DFT results

compound  symmetry  theory  remark  highest optical phonon frequency at Γ [cm-1]
NaGeH$_{3}$  R3m, #160  PBEsol  without LO-TO splitting  1658